* VSbO5 (P2/c): DFT-HSE06 calculated smallest direct gap 2.90 eV, bandgap calculated with spin–orbit coupling (SOC) 2.81 eV